DFT results

a-GaZnO (Ga:Zn = 1:2), 11 O atoms (those within 4 Å of the defect) at interstitial H (charge -1; as H on metal; nearest metals Zn at 1.6 Å, Zn at 1.7 Å, Ga at 2.5 Å, Zn at 2.9 Å and Zn at 2.9 Å) by r2SCAN (remark: not checked against measurements; a learned potential made the glass; usually not the lowest form at this charge; includes a lasting rearrangement of the glass; without the cell's charged background, about 0.2 eV higher per unit of positive charge) → mean initial-state ΔE$_{B}$(O 1s) relative to the same atoms with no defect 0.03 eV
(Ba, Ta) co-doped monoclinic HfO$_{2}$ (P21/c) with 6.25% Ba and 12.5% Ta on the cation sites, 0 GPa, Hf$_{26}$Ta$_{4}$Ba$_{2}$O$_{64}$ quasirandom supercell, single configuration by r²SCAN+rVV10 (remark: not checked against measurements) → short lattice constant of the pseudocubic cell 5.134 Å, middle pseudocubic lattice parameter 5.182 Å, longest pseudocubic axis 5.401 Å
hydroxyl-terminated α-Al$_{2}$O$_{3}$(0001) at a bridging OH coverage of 15.3 nm⁻², Sn atom (bonded to 2 Cl, and to O of the surface) of intact adsorbed SnCl2, coverage = 0.73/nm2 by HSE06 ΔSCF on r²SCAN+rVV10 geometries (remark: its lab check passed, but had no case like this; its calibration, in a metal, may not carry over) → BE(Sn 3d5/2) relative to E$_{vac}$ of the surface prior to adsorption (single-line experimental calibration) 490.99 eV
bilayer of GaSe-type Ga2SSe (S-Ga-Ga-Se from the bottom) on ZrS2 in AbC BccB stacking, site letters run upward, cations lowercase and anions uppercase, layers constrained to equal in-plane lattice constants by r²SCAN+rVV10 (remark: not checked against measurements) → energy relative to AbC AbbA stacking 12.53 meV per unit cell, perpendicular distance between facing atomic planes of neighbouring layers 3.157 Å, dipole potential step (upper vacuum relative to lower vacuum) 238.6 mV, interlayer shear mode of rigid layers 14.0 cm⁻¹, layer-breathing mode (LBM) frequency for rigid layers 32.8 cm⁻¹, transferred electron density Δn (bottom layer → top layer) -0.85 ×10¹² cm⁻²
a-InZnO (In:Zn = 1:2), In atom (bonded to 6 O and 1 H; to 6 O without the defect; 1.91 Å from the defect) at interstitial H (charge -1; as H on metal; nearest metals Zn at 1.6 Å, In at 1.9 Å, Zn at 2.1 Å, Zn at 2.6 Å and Zn at 3.2 Å) by r2SCAN (remark: not checked against measurements; a learned potential made the glass; usually not the lowest form at this charge; without the cell's charged background, about 0.2 eV higher per unit of positive charge; with the core hole its sign may differ) → initial-state contribution to the In 1s binding energy shift from the average over In atoms in the defect-free film 0.25 eV, In 1s BE shift (initial state only, same atom, defective minus pristine) 0.60 eV
GaSb (F-43m) at a substitutional Se doping level of 5.5×10²⁰ cm⁻³ (Sb-site dopant fraction x = 3.12%), periodic impurity array (q = 0), undoped r2SCAN+rVV10 latt. params., w/o SOC by LAK on r²SCAN geometries (remark: not checked against measurements) → change in VBM energy due to doping, with the host atom cores as reference -0.077 eV, Bloch spectral weight of the VB edge 97 %, proportion of the VBM wavefunction residing on Se 1.1 %, conduction-band shift ΔE$_{c}$ relative to the undoped crystal, aligned at the host cores -0.149 eV, Bloch character retained by the conduction band edge 96 %, proportion of the CBM wavefunction residing on Se 2.3 %
hydroxylated monoclinic HfO2(-111), with 2.3 terminal OH and 2.3 bridging OH per nm², N atom (in C8H19N2OW; bonded to C and W) of the adsorbed product of the step O-W(NtBu)2(NMe2)* + H2O → O-W(NtBu)2(OH)* + HNMe2 (earlier: W(NtBu)2(NMe2)2 binds at O-H and loses NMe2 as HNMe2), coverage 0.76 per nm² by PBEsol ΔSCF on r²SCAN+rVV10 geometries (remark: its lab check passed, but had no case like this; the product may have lower forms) → BE(N 1s) relative to E$_{vac}$ of the surface prior to adsorption (single-line experimental calibration) 402.75 eV
bare Mo(110) slab, Si atom (bonded to 2 H and 2 N, and to 4 Mo of the surface) of intact adsorbed SiH2(NHtBu)2, coverage = 0.65/nm2 by r²SCAN ΔSCF on r²SCAN+rVV10 geometries (remark: its lab check passed, but had no case like this; at best metastable, as a reacted form is lower) → Si 2p3/2 binding energy (referenced to the Fermi level, calibrated to one measured line) 100.82 eV
Ag (Fm-3m), Be on Ag's site by PBEsol (remark: this method missed its lab check) → defect relaxation volume -6.1 Å³, slope of the defect formation energy versus biaxial strain in the (111) plane (tensile positive) 51 meV/%, strain coefficient of the formation energy for uniaxial stress along [100], tension positive 7 meV/%
amorphous In-Zn oxide (In:Zn = 5:1), In atom (bonded to 6 O; 3.45 Å from the defect) at interstitial H (charge +1; as a hydroxyl; nearest metals In at 2.6 Å, In at 2.6 Å, In at 2.6 Å, In at 2.8 Å and In at 3.4 Å) by LAK on r²SCAN geometries (remark: such values missed their lab check, which had only other elements; a learned potential made the glass) → indium-115 quadrupolar coupling C_Q 162 MHz
AlN:Be,Ti (16.7 and 16.7 cat%, respectively), layered hexagonal structure with the layers fixed flat, 0 GPa, Al$_{32}$Be$_{8}$Ti$_{8}$N$_{48}$ quasirandom supercell, single configuration by r²SCAN+rVV10 → effective coordination number of nitrogen 4.4, mean interatomic distance from N to its bonded neighbors 1.924 Å
regular Si–Si bond near the relaxed Si$_{0.25}$Ge$_{0.75}$(001)/SiO$_{2}$ interface, 0.7 Å into the Si0.25Ge0.75 from interface 2, total charge 0, reaction: Si-Si + H2O → Si-OH + H-Si by RPBE (remark: one path at one site in one model; the bonds that change differ from those named; not checked against measurements) → backward barrier 1.36 eV
adsorbate-free Re(0001) surface, ordered monolayer of the amine C4H11N (R-NH2 → RNH2*, R = butyl), molecules packed at 3.81 per nm², 1 to a cell by BEEF-vdW on rev-vdW-DF2 geometries (remark: not checked against measurements) → average reaction energy per adsorbate (uncoated surface and gas as reference, negative = favourable) -0.89 eV, work function of the unfunctionalized surface 5.24 eV
hexagonal GaN, (Al$_{Ga}$ + Li$_{i}$) complex, charge +1, atom: Al with 4 N at 1.89 to 1.92 Å, part of the defect by HSE06 ΔSCF on r²SCAN geometries (remark: such values missed their lab check, which had only other elements) → Al 2p core-level binding energy shift relative to substitutional Al on the Ga site in charge state 0 0.45 eV
the reaction Ir(CH2CHCH2)(CO)3* → Ir(CH2CCH2)(CO)3* + H* on Ir(111) precovered with 3.1 CH2CHCH2 per nm², 1.61 nm² cell by harmonic transition-state theory on RPBE//rev-vdW-DF2 (remark: the barrier may be far too high, as the path may not begin at the reactant's lowest pose; may be too fast, as any rise to the separated fragments isn't counted) → base-10 logarithm of the reaction probability per incident gas molecule at 300 °C, if not blocked by the layer -15.4
Al at the Σ9 (114)[1-10] symmetric tilt grain boundary in bcc W, substitutional at W site, 4.69 solute atoms/nm² by PBEsol + Landauer transport (remark: the same calculation in r2SCAN missed its lab check on pure metals' clean boundaries; may not be converged) → added area-specific resistance vs. the undoped boundary 0.42 fΩ m², specific resistance 1.64 fΩ m², ⟨R⟩, average electron reflection probability 61.0 %, G/A (Landauer) 0.3712 ×10¹⁵ S/m²